Simulation summary

According to rev-vdW-DF2//r2SCAN+rVV10, the reaction O-[C2H6ClSi]* + HfCl4 → O-HfCl3* + [C2H6ClSi]Cl at a full inhibitor layer of dichlorodimethylsilane (bound by SiMe2Cl2 + H* → SiC2H6Cl* + HCl; 3.3 per nm²), less one molecule per cell, on amorphous HfO2 with 6.7×10¹⁴ OH/cm² (1.19 nm² cell) (remark: not checked against measurements; one patch of a glass that a learned potential made; other bonds change too) has a reaction energy before product desorption, relative to the separated reactants of -0.04 eV and a ΔE, separated reactants → separated products of -0.26 eV.